Computed values

Ag1 La1 Se1 [P4/nmm]
functional: r²SCAN
formation energy per atom: -1.0 eV atom⁻¹

CuInSe2 [C2/m]
functional: GAM
remark: doubtful: it includes the strain energy of another functional's geometry
formation energy per atom: 0.0 eV atom⁻¹
observed: CuInSe2 (I-42d): formation enthalpy = -200 kJ/mol